- Aurivillius-phase strontium bismuth tantalate (space group Cmc2_1, orthorhombic), phosphorus incorporated on the bismuth sublattice, with the pure elements as reservoirs: r²SCAN with HSE06 band edges (remark: not checked against measurements) midgap formation energy -2.42 eV, equilibrium charge state for a mid-gap Fermi level 2 e
- ordered Mg0.125Zn0.875Se (space group F-43m, cubic), titanium incorporated on the zinc sublattice, an ordered alloy, on the 4b site with 4 Se neighbours at a mean 2.47 Å, with the pure elements as reservoirs: rev-vdW-DF2 with HSE06 band edges (remark: not checked against measurements) midgap formation energy 0.15 eV, equilibrium charge state for a mid-gap Fermi level 1 e
- wurtzite indium nitride (space group P6_3mc, hexagonal), iridium incorporated on the indium sublattice, with the pure elements as reservoirs: rev-vdW-DF2 with HSE06 band edges (remark: an unsure finite-size correction; not checked against measurements) midgap formation energy 1.45 eV, equilibrium charge state for a mid-gap Fermi level 2 e
- rhombohedral LaAlO3 (space group R-3c), interstitial Fe, with the pure elements as reservoirs: r²SCAN with HSE06 band edges (remark: a lower state may be missing; not checked against measurements) midgap formation energy 4.91 eV, equilibrium charge state for a mid-gap Fermi level 2 e
- tungsten trioxide (WO3) (space group P2_1/c, monoclinic), bromine incorporated on the oxygen sublattice, on the 4e site with 2 W neighbours at a mean 1.97 Å, with the pure elements as reservoirs: r²SCAN with HSE06 band edges (remark: not checked against measurements) midgap formation energy 2.26 eV, equilibrium charge state for a mid-gap Fermi level 1 e
- rhombohedral bismuth selenide (space group R-3m, rhombohedral), palladium at an interstitial site, with the pure elements as reservoirs: r²SCAN+rVV10 with HSE06 band edges (remark: a lower state may be missing; not checked against measurements) midgap formation energy 0.54 eV, equilibrium charge state for a mid-gap Fermi level 1 e
- InAl3As4 (space group P-43m), Ge on In's site, an ordered alloy, with the pure elements as reservoirs: r²SCAN with HSE06 band edges (remark: not checked against measurements) midgap formation energy 0.95 eV, equilibrium charge state for a mid-gap Fermi level 1 e
- rutile germanium dioxide, erbium incorporated on the germanium sublattice, with the pure elements as reservoirs: r²SCAN with HSE06 band edges (remark: the guest's 4f shell is frozen; not checked against measurements) midgap formation energy -1.86 eV, equilibrium charge state for a mid-gap Fermi level -1 e
- orthorhombic antimony selenide, chlorine incorporated on the selenium sublattice, on the 4c site with 3 Sb neighbours at a mean 2.76 Å, with the pure elements as reservoirs: HSE06 (remark: a lower state may be missing; not checked against measurements) midgap formation energy -0.66 eV, equilibrium charge state for a mid-gap Fermi level 1 e, ΔE_f(q = +1) with the Fermi energy at the VBM -1.39 eV, ΔE_f(q = -1) with the Fermi energy at the VBM 1.13 eV
- zirconium silicate (ZrSiO4) (space group I4_1/amd, tetragonal), chromium incorporated on the zirconium sublattice, with the pure elements as reservoirs: r²SCAN with HSE06 band edges (remark: not checked against measurements) midgap formation energy 6.25 eV, equilibrium charge state for a mid-gap Fermi level -1 e
- antiferroelectric lead zirconate, nitrogen incorporated on the oxygen sublattice, on the 4f site with 2 Zr neighbours at a mean 2.05 Å, with the pure elements as reservoirs: HSE06 (remark: not checked against measurements) midgap formation energy 4.37 eV, equilibrium charge state for a mid-gap Fermi level -1 e, ΔE_f(q = -1) with the Fermi energy at the VBM 6.33 eV
- YAG garnet, barium incorporated on the yttrium sublattice, with the pure elements as reservoirs: r²SCAN with HSE06 band edges (remark: not checked against measurements) midgap formation energy 4.75 eV, equilibrium charge state for a mid-gap Fermi level -1 e
- BiSbTe3 (space group P2/m, monoclinic), gold at an interstitial site, an ordered alloy, with the pure elements as reservoirs: HSE06 (remark: an unsure finite-size correction; a lower state may be missing; not checked against measurements) midgap formation energy 0.68 eV, equilibrium charge state for a mid-gap Fermi level 1 e, ΔE_f(q = +1) with the Fermi energy at the VBM 0.36 eV
- cubic lanthanum oxide (space group Ia-3, cubic), aluminum incorporated on the lanthanum sublattice, on the 24d site with 6 O neighbours at a mean 2.45 Å, with the pure elements as reservoirs: r²SCAN with HSE06 band edges (remark: not checked against measurements) midgap formation energy 2.97 eV, equilibrium charge state for a mid-gap Fermi level 0.00 e
- stibnite antimony trisulfide (space group Pnma, orthorhombic), cadmium incorporated on the antimony sublattice, on the 4c site with 6 S neighbours at a mean 2.84 Å, with the pure elements as reservoirs: r²SCAN+rVV10 with HSE06 band edges (remark: not checked against measurements) midgap formation energy -0.46 eV, equilibrium charge state for a mid-gap Fermi level -1 e
- ordered inverse spinel zinc orthostannate (space group P4_122, tetragonal), phosphorus at an interstitial site, with the pure elements as reservoirs: rev-vdW-DF2 with HSE06 band edges (remark: a lower state may be missing; an unsure finite-size correction; not checked against measurements) midgap formation energy -0.47 eV, equilibrium charge state for a mid-gap Fermi level 5 e
- cristobalite-like GeSe2 (space group I-42d), interstitial Ni, with the pure elements as reservoirs: r²SCAN+rVV10 with HSE06 band edges (remark: a lower state may be missing; not checked against measurements) midgap formation energy 0.47 eV, equilibrium charge state for a mid-gap Fermi level 1 e
- CuAu-I Ga0.5Al0.5As, iridium incorporated on the gallium sublattice, an ordered alloy, with the pure elements as reservoirs: rev-vdW-DF2 with HSE06 band edges (remark: not checked against measurements) midgap formation energy 2.58 eV, equilibrium charge state for a mid-gap Fermi level 0.00 e
- GaAlSb2 (space group P-4m2), interstitial Ar, an ordered alloy, with the pure elements as reservoirs: HSE06 (remark: a lower state may be missing; not checked against measurements) midgap formation energy 3.37 eV, equilibrium charge state for a mid-gap Fermi level 0.00 e, ΔE_f(q = 0) with the Fermi energy at the VBM 3.37 eV
- Bi3SbTe6 (space group R-3m), interstitial Au, an ordered alloy, with the pure elements as reservoirs: r²SCAN+rVV10 with HSE06 band edges (remark: a lower state may be missing; not checked against measurements) midgap formation energy 0.86 eV, equilibrium charge state for a mid-gap Fermi level 1 e
- ordered Hf0.5Zr0.5O2 (space group P2_1, monoclinic), gold at an interstitial site, an ordered alloy, with the pure elements as reservoirs: r²SCAN with HSE06 band edges (remark: a lower state may be missing; not checked against measurements) midgap formation energy 6.95 eV, equilibrium charge state for a mid-gap Fermi level 1 e
- ordered AlSb0.125As0.875 (space group F-43m, cubic), nitrogen incorporated on the arsenic sublattice, an ordered alloy, on the 24g site with 4 Al neighbours at a mean 2.47 Å, with the pure elements as reservoirs: HSE06 (remark: not checked against measurements) midgap formation energy 0.63 eV, equilibrium charge state for a mid-gap Fermi level 0.00 e, ΔE_f(q = 0) with the Fermi energy at the VBM 0.63 eV
- Al7BN8 (space group Cm, monoclinic), cadmium incorporated on the boron sublattice, an ordered alloy, with the pure elements as reservoirs: HSE06 (remark: not checked against measurements) midgap formation energy 1.40 eV, equilibrium charge state for a mid-gap Fermi level -1 e, ΔE_f(q = +1) with the Fermi energy at the VBM 3.26 eV, ΔE_f(q = 0) with the Fermi energy at the VBM 3.26 eV, ΔE_f(q = -1) with the Fermi energy at the VBM 3.92 eV, ΔE_f(q = -3) with the Fermi energy at the VBM 14.01 eV
- cubic cadmium telluride, germanium incorporated on the tellurium sublattice, with the pure elements as reservoirs: r²SCAN+rVV10 with HSE06 band edges + a polaron self-interaction correction (remark: not checked against measurements) midgap formation energy 3.15 eV, equilibrium charge state for a mid-gap Fermi level -1 e